Calculated properties

Crystal & Space group & System & Functional & Remark & Result \\
\hline
4H-SiC & - & nearest-neighbor Cl$_{\mathrm{C}}$–Si$_{\mathrm{C}}$ pair, 4H polytype, charge +2, Cs symmetry, local vibrational mode: the 2nd highest of 2, in a phonon gap & DFT (r2SCAN) & its lab check passed, but had no case like this & harmonic vibrational frequency 687 cm^-1; ω$_{harm}$ (defect ²⁸Si → ³⁰Si) 676 cm^-1 \\
cubic diamond (C) & - & Na$_{\mathrm{C}}$, charge -1, spin 1, about C2v symmetry, nucleus: C with 4 C at 1.52 to 1.55 Å, 2.24 Å from the atom with the most spin, mean of 2 alike & PBEsol on HSE06 geometries & not a gapped ground state in this method & isotropic ¹³C hyperfine coupling constant 15.4 MHz; ¹³C anisotropic hyperfine parameter b (A∥ = a + 2b) 1.86 MHz; site spin magnetisation (Voronoi-cell integration) 0.031 electrons \\
amorphous InGaZnO_x (In/Ga/Zn molar ratio 1/3/6) & - & O atom (bonded to 1 In, 1 Ga and 2 Zn; 2.49 Å from the defect) at interstitial H (charge -1; as H on metal; nearest metals Zn at 1.7 Å, Ga at 1.9 Å, Ga at 2.8 Å, In at 2.8 Å and Zn at 2.9 Å) & DFT (r2SCAN) & not checked against measurements; a learned potential made the glass; usually not the lowest form at this charge; without the cell's charged background, about 0.2 eV higher per unit of positive charge; with the core hole its sign may differ & O 1s binding energy shift in the initial-state approximation, relative to the O mean in the pristine film 0.30 eV; change in the atom's initial-state O 1s binding energy on introducing the defect -0.11 eV \\
tetragonal HfSiO$_4$ & I4$_1$/amd, No. 141 & nearest-neighbor Al$_{\mathrm{Si}}$–La$_{\mathrm{Hf}}$ pair, charge -1, spin 1/2, about C1 symmetry, nucleus: Al with 4 O at 1.69 to 1.75 Å, part of the defect, 1.75 Å from the atom with the most spin & r2SCAN on HSE06 geometries & the isotropic part lacks core polarization & ²⁷Al isotropic hyperfine coupling constant -25.3 MHz; ²⁷Al anisotropic hyperfine constant b (A∥ = a + 2b) 0.85 MHz \\
transition state 3 of the SiH(GeH$_3$)$_2$-GeH$_3$ + NH$_2$O⁻ reaction in water (Si–Ge scission pathway, cluster model of SiGe) & - & 3 further explicit waters, etchant at 1 mol/L, associative path; at this point: H transfer & ωB97M-V/SMD//B3LYP-D4 & - & IAO-derived charge of the silicon center 0.73 e; IAO charge on the leaving Ge -0.03 e \\
bis(cyclopentadienyl)ruthenium adsorbed on a bare Rh(111) slab & - & coverage 1.01 per nm², reacted: split into RuC5H5 (on Rh) and C5H5 (on Rh), 5 Ru-C bonds opened & rev-vdW-DF2 & the same calculation in r2SCAN+rVV10 missed its lab check; other products may be lower & reactive adsorption energy relative to the gas-phase molecule (negative = exothermic) -2.78 eV \\
O-covered Ir(111) (0.25 ML, fcc sites, 2×2) & - & C atom (bonded to 3 H and C; C-C 1.53 Å) of intact adsorbed tBuNH2, coverage 0.98 per nm² & r2SCAN ΔSCF on r2SCAN+rVV10 geometries & not checked against measurements & initial-state part of the C 1s shift (relative to C bonded to 3 H and C in gaseous tBuNH2, 1.53 Å from its heavy neighbour, after adding the adsorbate-free surface's work function) 1.66 eV \\
m-ZrO$_2$ (111) slab in vacuum (P21/c, 6 cation layers) & - & bare, doped with 2 Al for Zr and 1 O vacancy per 49 Å² cell, dopants in the outermost cation layer & r2SCAN+rVV10 & not checked against measurements & effective coordination number averaged over Al sites 3.95; average Al bond length 1.789 angstrom; average Bader charge of Al 2.48 e; shortest Al–Al distance 3.37 angstrom; nearest oxygen vacancy–aluminum distance 2.47 angstrom; mean bond-vector change far from the dopant atoms 0.01 angstrom \\
vacuum-separated ZrO$_2$ (011) slab containing 6 cation planes and constructed from the non-centrosymmetric orthorhombic structure (space group Pca2_1) & - & polar axis c, with 3 H2O taken up on each face and 1 × (H⁺ taken off on the positive face and H⁺ added on the negative face) per 38 Å² cell & one-shot HSE06 on r2SCAN+rVV10 orbitals and geometries & not checked against measurements; some molecules are loosely bound and turn easily; sensitive to the arrangement of H; the k-mesh can miss a band edge & P+ surface electron affinity 1.08 eV; χ (P⁻ surface) 1.86 eV \\
solid Pd(C8H11O2)2 (C8H11O2 has SMILES CC(=O)C1=C([O-])CCCC1) & - & molecular crystal, space group Pbca, 4 formula units per primitive cell & rev-vdW-DF2 & this method missed its lab check on differences between like compounds; probably too high, as the crystal has no thermal expansion or disorder & entropy change on sublimation at 298 K and 1 bar 246 J/(mol K) \\
monoclinic HfO$_2$ & P2$_1$/c, No. 14 & Cd$_{\mathrm{Hf}}$, charge -1, spin 1/2, about C1 symmetry & DD-PBE0 on HSE06 geometries & this charge is never the stable one & summed spin population Σρ(Cd) 0.02 electrons; summed spin population Σρ(Hf) -0.03 electrons; summed spin population Σρ(O) 1.01 electrons \\
silicon (100) surface, initially bare with p(2×2) buckled dimers, with 13.5 × 10¹⁴ N atoms/cm² adsorbed & - & reaction N(g) → N(surface), 1.18 nm² cell & RPBE//r2SCAN+rVV10 & r2SCAN+rVV10 missed its lab check on metals; a rebuilt layer, which a real surface needn't reach & mean energy change of the reaction on going from zero to this coverage -6.12 eV \\
the gas-phase ligand exchange YCl3 + Al(C2H5)3 → Y(C2H5)Cl2 + Al(C2H5)2Cl & - & - & collision-limit rate theory on ωB97M-V//ωB97X-D3(BJ) & not checked against measurements; no saddle was found, and the real rate may be far lower; the pair may be trapped as a complex & log10 k$_∞$ at 100 °C (upper limit, k$_∞$ in cm³ molecule⁻¹ s⁻¹) -15.6; log10 k$_∞$ at 200 °C (upper limit, k$_∞$ in cm³ molecule⁻¹ s⁻¹) -14.1; log10 k$_∞$ at 300 °C (upper limit, k$_∞$ in cm³ molecule⁻¹ s⁻¹) -13.1; log10 k$_∞$ at 400 °C (upper limit, k$_∞$ in cm³ molecule⁻¹ s⁻¹) -12.4 \\
SiH$_3$N(CH$_3$)$_2$ adsorbed on Si-terminated C54 TiSi$_2$(111) with 8.8 × 10¹⁴ atoms/cm² of predeposited Si & - & 1.36 nm² cell & rev-vdW-DF2 & this method missed its lab check on clean surfaces & adsorption energy E$_{ads}$ (negative = bound) -0.88 eV \\
first TS, Si-Si cleavage of SiH(SiH$_3$)$_2$-SiH$_3$ (Si cluster) by HF, aq. & - & 1 further explicit water, etchant at 1 mol/L, associative path; at this point: Si-F forms and H transfer & ωB97M-V/SMD//B3LYP-D4 & - & Wiberg bond index of the Si–Si bond to the leaving group 0.95; IAO-derived charge of the silicon center 0.39 e; IAO charge on the leaving Si 0.36 e; Wiberg bond index (WBI) for the incipient Si–F bond 0.29 \\
pristine Mo(110) slab & - & band of the scissor of NH2 bonded to Mo and N (one mode per cell) at the reacting site after the step N2H4 → NHNH2* + H* (N2H4 dissociates at a bond to H), 1.1 nm² cell & rev-vdW-DF2 & not checked against measurements; the product may have lower forms & integrated IR absorption intensity per cell, polarised along the surface normal 19 km/mol \\
amorphous InGaZnO$_4$ with 6.9 OH/nm² & - & band of the bend of OH bonded to Ga and In (the 4th highest in wavenumber of 4 such; one mode per cell) at the reacting site before the step O-H* + MoO2Cl2 → O-MoO2Cl* + HCl, 1.2 nm² cell & rev-vdW-DF2 & not checked against measurements; one small patch, and a learned potential made the glass; less sure, as it couples to atoms that were held & integrated IR absorption intensity per cell, polarised along the surface normal 20 km/mol \\
4H-SiC (P63mc) with Tl on 6.25% of the C sites (3.0×10²¹ cm⁻³) & - & periodic array of neutral dopants, site beside 4 Si (hexagonal), at the undoped r2SCAN lattice, site symmetry 3m, no spin-orbit coupling & TASK on r2SCAN geometries & not checked against measurements; the structure may be peculiar to so small a cell; another form is close in energy, and other methods may prefer it & unfolded valence-band dispersion velocity relative to the undoped valence band, at the energy where one hole per dopant would be accommodated 0.73; spectral weight retained by the unfolded valence band at the level one hole per dopant would reach 63 %; valence-band weight on Tl at the depth one hole per dopant would empty the band to 0.3 %; valence-band projection onto the replaced host atom prior to doping, at the Fermi level of one hole per dopant 4.6 % \\
w-AlN & - & nearest-neighbor B$_{\mathrm{Al}}$–Ca$_{\mathrm{Al}}$ pair, charge 0, spin 1/2, about Cs symmetry, nucleus: Ca with 4 N at 2.19 to 2.26 Å, part of the defect, 3.0 Å from the atom with the most spin & hybrid DFT (HSE06) & the isotropic part lacks core polarization & smallest-magnitude principal value of the ⁴³Ca hyperfine tensor 0.04 MHz; ⁴³Ca principal hyperfine constant A$_2$ (middle in magnitude) 0.74 MHz; largest principal ⁴³Ca hyperfine interaction constant by absolute value 0.80 MHz \\
La-incorporated HfO$_2$/SiO$_2$ on Si(001) & - & Hf atom (bonded to 6 O at 1.95 to 2.75 Å; 0.3 Å into the amorphous SiO2 from the SiO2/HfO2 interface nearest the channel's upper face) in a stack & hybrid DFT (HSE06) & one small model of the interface & ground-state IAO charge of Hf 1.61 e \\
the reaction Ni(CH2CHCH2)2(g) + SiH2I2(g) → NiSi(s) + 3 C2H2(g) + 3 H2(g) + I2(g) & - & - & ωB97M-V with measured sublimation enthalpies and rev-vdW-DF2's formation energy of the solid & this method missed its lab check & reaction enthalpy at 298 K 5.06 eV \\
AlF3 & - & recoiling F atom, α-AlF3 structure, bonded to 2 Al, 176-atom cell at 0 K, kicked about 3° off the line of one of its bonds, towards that neighbour, 3° from pointing at a bonded neighbour, 124° from the c axis, on a line that passes 0.1 Å from the Al atom 1.8 Å ahead, one trajectory after a recoil of 56.3 eV & RPBE on r2SCAN geometries & not checked against measurements; the pseudopotentials are a few % off in the closest collision & trajectory's peak potential energy above that of the defect-free crystal 35.89 eV \\
H-terminated Si$_{0.5}$Ge$_{0.5}$(100)-(2×1) with one H per dimer atom & - & etch step (*Ge)2(*GeH)Si(OH) + H2O(g) → (*Ge)2Si(OH)2 + *GeH2 (H2O breaking the Si-Ge dimer bond), at the Si that starts bonded to O at 1.66, Ge at 2.39, Ge at 2.39 and Ge at 2.46 Å, whose 2.46 Å bond breaks, 1.22 nm² cell & rev-vdW-DF2//r2SCAN+rVV10 & not checked against measurements; one random arrangement of the alloy & pre-reaction adsorption energy (negative = favorable) -0.49 eV \\
zincblende GaAs & - & nearest-neighbor Zn$_{\mathrm{Ga}}$–V$_{\mathrm{Ga}}$ pair, net spin 2 μB at charge 0 and 1 μB at charge -1 & DFT (r2SCAN) & the same atoms are lower as another defect; it has rearranged away from the named sites; the spin is unsure; one vibration describes it poorly; from an extrapolated curve; such values missed their lab check & Huang-Rhys parameter for charge state 0, from the relaxed geometry of charge state -1 26 \\